DFT results

Formula, Space group, Functional, Result
LiBaBiSe3, #11, r2SCAN shifted to the HSE06 gap+SOC, refractive index at 589 nm in a direction 23° from the a axis 3.46; refractive index at 38° from [001] at a wavelength of 589 nm 3.71; refractive index for 589 nm light polarised parallel to the b-axis 3.93
LiRhCl4, P2/m, r2SCAN+rVV10 shifted to the HSE06 gap, refractive index at 44° from [001] at a wavelength of 589 nm 2.16; refractive index at 589 nm in a direction 43° from the a axis 2.20; refractive index for 589 nm light polarised parallel to the b-axis 2.31
Rb2SrNpTe4, #10, r2SCAN+rVV10 shifted to the HSE06 gap, refractive index at 31° from [001] at a wavelength of 589 nm 2.37; refractive index at 589 nm in a direction 48° from the a axis 2.42; refractive index for 589 nm light polarised parallel to the b-axis 2.79
NaTlSrCl6, #163, r2SCAN+rVV10 shifted to the HSE06 gap, no(589 nm) 1.83; nc(589 nm) 1.82
C9H4Ag2N2O3, #15, r2SCAN+rVV10 shifted to the HSE06 gap, refractive index at 589 nm normal to the ab plane 1.86; refractive index for 589 nm light polarised parallel to the b-axis 2.08; refractive index along the a axis at 589 nm 2.32
Ra2TeS, R-3m, r2SCAN+rVV10 shifted to the HSE06 gap, no(589 nm) 2.35; nc(589 nm) 2.36
MgGa2Cl8, #15, r2SCAN+rVV10 shifted to the HSE06 gap, principal refractive index at 589 nm (axis close to the bc-plane normal) 1.73; refractive index for 589 nm light polarised parallel to the b-axis 1.75; refractive index at 3° from [001] at a wavelength of 589 nm 1.76
Li4IrO5, #2, r2SCAN shifted to the HSE06 gap, principal refractive index at 589 nm (22° from b) 2.72; refractive index at 589 nm in a direction 54° from the a axis 3.01; refractive index at 38° from [001] at a wavelength of 589 nm 3.24
MnBO3, R-3, r2SCAN+U shifted to the HSE06 gap, no(589 nm) 2.54; nc(589 nm) 3.28
Rb2Se2S, Cmc21, r2SCAN+rVV10 shifted to the HSE06 gap, refractive index along the a axis at 589 nm 2.70; refractive index for 589 nm light polarised parallel to the b-axis 2.00; nc(589 nm) 2.37
Ag2Cr3TaS8, #53, r2SCAN shifted to the HSE06 gap, refractive index along the a axis at 589 nm 3.41; refractive index for 589 nm light polarised parallel to the b-axis 3.41; nc(589 nm) 3.50
SrCe2Se2F4, #139, r2SCAN shifted to the HSE06 gap, no(589 nm) 2.41; nc(589 nm) 2.08
Y6AgGe2S14, #1, r2SCAN shifted to the HSE06 gap, principal refractive index at 589 nm (19° from b) 2.67; refractive index at 23° from [001] at a wavelength of 589 nm 2.71; refractive index at 589 nm in a direction 19° from the a axis 2.81
Sr2Ag2F7, C2/m, r2SCAN shifted to the HSE06 gap, refractive index at 589 nm in a direction 27° from the a axis 0.34; refractive index at 40° from [001] at a wavelength of 589 nm 1.50; principal refractive index at 589 nm (9° from b) 1.63
Ba2HfS4, P21/m, r2SCAN+rVV10 shifted to the HSE06 gap, refractive index for 589 nm light polarised parallel to the b-axis 2.27; refractive index at 7° from [001] at a wavelength of 589 nm 2.29; principal refractive index at 589 nm (axis close to the bc-plane normal) 2.31
Cs4YF7, #12, r2SCAN shifted to the HSE06 gap, refractive index for 589 nm light polarised parallel to the b-axis 1.47; refractive index at 46° from [001] at a wavelength of 589 nm 1.48; refractive index at 589 nm in a direction 12° from the a axis 1.48
Tc(HF2)F4, P-1, r2SCAN+rVV10 shifted to the HSE06 gap, refractive index at 589 nm in a direction 34° from the a axis 1.57; principal refractive index at 589 nm (41° from b) 1.84; refractive index at 39° from [001] at a wavelength of 589 nm 1.86
NaLaI4, #10, r2SCAN+rVV10 shifted to the HSE06 gap, refractive index at 589 nm in a direction 34° from the a axis 2.05; refractive index for 589 nm light polarised parallel to the b-axis 2.09; refractive index at 32° from [001] at a wavelength of 589 nm 2.13
Ni3(PO4)2, #14, r2SCAN+U shifted to the HSE06 gap, refractive index for 589 nm light polarised parallel to the b-axis 1.77; refractive index at 589 nm normal to the ab plane 1.78; refractive index along the a axis at 589 nm 1.79
GeSi2S6, #15, r2SCAN shifted to the HSE06 gap, refractive index at 589 nm normal to the ab plane 2.36; refractive index for 589 nm light polarised parallel to the b-axis 2.41; refractive index along the a axis at 589 nm 2.47
CaSnSe2, R-3m, r2SCAN+rVV10 shifted to the HSE06 gap, no(589 nm) 3.49; nc(589 nm) 3.41
cation-ordered wurtzite Zn3WN4, -, r2SCAN shifted to the HSE06 gap, refractive index along the a axis at 589 nm 2.55; refractive index for 589 nm light polarised parallel to the b-axis 2.56; nc(589 nm) 2.62
Pb3(IO3)2Cl4, #15, r2SCAN shifted to the HSE06 gap+SOC, refractive index at 9° from [001] at a wavelength of 589 nm 2.21; refractive index for 589 nm light polarised parallel to the b-axis 2.22; principal refractive index at 589 nm (axis close to the bc-plane normal) 2.29
C6H16CoN10O8, #2, r2SCAN+rVV10 shifted to the HSE06 gap, "principal refractive index at 589 nm (24° from b) 1.51; refractive index at 589 nm in a direction 45° from the a axis 1.64; refractive index at 589 nm for light polarized in a second direction, also 45° from a 1.72"